DFT results

CsKBa5Nb8O26 in P4/mmm
functional: DFT (r2SCAN)
area-weighted mean surface energy from the Wulff construction: 0.35 J m-2
dominant facet family's share of the equilibrium crystal shape (ECS) area: 73 %
ECS flatness: 4.91
elongation of the equilibrium crystal habit: 1
equilibrium morphology sphericity: 0.62
formation energy ΔEf for a 5 nm crystallite: -2.968 eV atom⁻¹